DFT results

At the r2SCAN level, tetragonal P42/nmc HfO<sub>2</sub> with Ho substituting 18.8% of the cation sites and charge-compensating vacancies on 4.69% of the O sites (stress-free, one quasi-random Hf26Ho6O61 cell) (remark: the same calculation in r2SCAN+rVV10 missed its lab check; the polar phase is strongly distorted; the tetragonal cell is distorted, and is tetragonal only on average; nearer to cubic than to tetragonal) shows an E − E_Pca2_1 of -47.3 meV per formula unit.
At the PBEsol on rescaled r²SCAN geometries level, O bound to the Zr vacancy in zirconium nitride (ZrN) (Fm-3m) (O next to 3 Zr and 4 N) (remark: not checked against measurements; a site further from the vacancy may bind it more) shows a binding energy E<sub>b</sub> between the vacancy and the O interstitial (zero-point vibrations omitted, positive if binding is favourable) of 0.15 eV and an E<sub>b</sub>(O–vacancy) for interstitial O (positive = bound, incl. r²SCAN ZPE) of 0.17 eV.
At the r2SCAN level, an H atom (neighbours Ga at 1.53 Å (which has 3 O), In at 2.45 Å (5 O); nearest O at 2.28 and 2.48 Å) at an O vacancy holding two H (charge 0; as two H on metals; the missing O was bonded to 2 In and 2 Ga; nearest metals Ga at 1.8 Å, In at 2.3 Å, Ga at 2.5 Å, In at 2.6 Å and Ga at 3.5 Å) in In-Ga-O in the amorphous phase (In:Ga at. ratio 3:1) (remark: such values missed their lab check, which had only other elements; a learned potential made the glass) shows a ²H quadrupole coupling C_Q (eQV_zz/h) of 0.091 MHz and an EFG asymmetry parameter η of 0.09.
According to rev-vdW-DF2, the band of the O-H stretch of weakly hydrogen-bonded OH bonded to Si (the higher in wavenumber of 2 such; 4 modes per cell) on α-cristobalite SiO2(101) with 4.9 single silanols per nm² (1.6 nm² cell) has a mean bond distance of the stretching bonds of 0.976 angstrom.